| compound | case | functional | remark | result |
|---|---|---|---|---|
| α-cristobalite SiO2(101) at a hydroxyl coverage of 4.9 nm⁻² (one OH per silanol Si) | reaction O-H* + ZrBr4 → O-ZrBr3* + HBr (first ligand exchange), in-plane supercell area of 1.63 nm² | r2SCAN+rVV10 | - | outward dipole moment change Δμ per cell after the reaction step, relative to the surface before it, excluding any gas-phase product -0.22 e Å |
| silicon (100) surface in the 2×1 reconstruction with one chlorine atom at each end of every dimer | etch step Cl2(g) → Cl (on the site's neighbour Si) + Cl (on the site's own Si), with the surface's Si-Si parted (the first reaction of Cl2 near the Si-Si back bond of (*O)(*Si)(*SiCl)SiCl; O inserted in one of its back bonds), simulation cell of 1.18 nm² | r2SCAN+rVV10 | - | transition-state shift in the cell's outward dipole moment, referenced to the surface before the step -0.11 e Å; net charge on the reacting Si atom at the transition state from Hirshfeld population analysis 0.26 e; change in outward dipole moment per cell from the initial surface to the adsorbed products 0.03 e Å |
| Si0.5Ge0.5(100)-(2×1):H (one H per dimer atom) | etch step H2O2(g) → H2O (near the surface, with no covalent bond to it) + O (on a further Ge and its neighbour Si), with the surface's Ge-Si parted (the first reaction of H2O2 near the Si-Si back bond of (*GeH)(*Si)2SiH), near the site: one Si that starts bonded to Si at 2.35, Ge at 2.38, Ge at 2.40 and Ge at 2.41 Å, 1.22 nm² cell | r2SCAN+rVV10 | a structure isn't fully relaxed; one random arrangement of the alloy | transition-state shift in the cell's outward dipole moment, referenced to the surface before the step 0.00 e Å; net charge on the reacting Si atom at the transition state from Hirshfeld population analysis 0.05 e |
| Ge(110) surface with each topmost Ge atom bonded to one H atom | etch step Cl2(g) → Cl (on a further Ge) + Cl (on the site's own Ge), with the surface's Ge-Ge and Ge-Ge parted, and Ge-H formed (the first reaction of Cl2 near the Ge-Ge chain bond of (*Ge)(*GeH)2GeH), simulation cell of 1.36 nm² | r2SCAN+rVV10 | - | transition-state shift in the cell's outward dipole moment, referenced to the surface before the step -1.22 e Å; net charge on the reacting Ge atom at the transition state from Hirshfeld population analysis 0.09 e; change in outward dipole moment per cell from the initial surface to the adsorbed products -0.44 e Å |